r2SCAN+rVV10 run on tetragonal Cr-Au-In compound CrAu₆In (P4/mmm, #123), Co(Cr) center, site fraction 1/4 (remark: not the ground state) finished: ΔE_sub = 0.70 eV